Computed values

HSE06 + one-dimensional multiphonon theory run on m-HfO2, complex formed by the hydrogen interstitial and the hydrogen interstitial, net spin moment: 1 μB for charge -1, 0 μB for charge -2, metastable defect configuration for charge -1 (remark: one charge is never the lowest (negative U); it has rearranged away from the named sites; the pair isn't bound at some charges; the carrier changes its orbital on the way; depends on where the coupling is taken; such values missed their lab check badly, and real capture can be far faster) finished: electron capture cross section by direct multiphonon emission at 300 K for the defect in charge state -1 = 6.7e-21 cm², electron capture cross section by direct multiphonon emission at 150 K for the defect in charge state -1 = 4.4e-22 cm², electron capture cross section by direct multiphonon emission at 450 K for the defect in charge state -1 = 3.2e-20 cm², direct multiphonon electron capture coefficient at 300 K for the defect in charge state -1 = 6.3e-14 cm³/s, activation energy of the electron capture cross-section near 300 K, charge state -1 = 0.10 eV